First-principles data

gas-phase reaction Be(OH)2 → Be(OH) + OH; ωB97M(2)//PBE0-D3(BJ) (remark: not checked against measurements); bond dissociation enthalpy at 298 K: 568.4 kJ/mol